{"formula": "slab model of the antipolar orthorhombic Pbca ZrO2 (011) surface (free-standing, 3 cation layers)", "case": "indexed on a 10.1 × 5.3 × 5.1 Å cell, bare", "xc": "r²SCAN on r²SCAN+rVV10 geometries", "remark": "not checked against measurements", "energy of the uncleaved crystal above the bulk monoclinic phase (space group P21/c) [meV per cation]": 39.8}
{"formula": "unsupported 4-cation-layer HfO2 (001) slab cleaved from the tetragonal P42/nmc phase", "case": "indexed on a 3.6 × 3.6 × 5.2 Å cell, in-plane lattice relaxed, with areas as cut, bare", "xc": "one-shot HSE06 on r²SCAN+rVV10 orbitals and geometries", "remark": "not checked against measurements", "energy of the uncleaved crystal above the bulk monoclinic phase (space group P21/c) [meV per cation]": 155.5}
{"formula": "unsupported 6-cation-layer Hf0.5Zr0.5O2 (001) slab cleaved from the tetragonal P42/nmc phase", "case": "indexed on a 3.6 × 3.6 × 5.2 Å cell, Hf and Zr in alternate planes, in-plane lattice relaxed, with areas as cut, bare", "xc": "one-shot HSE06 on r²SCAN+rVV10 orbitals and geometries", "remark": "not checked against measurements", "energy of the uncleaved crystal above the bulk monoclinic phase (space group P21/c) [meV per cation]": 125.5}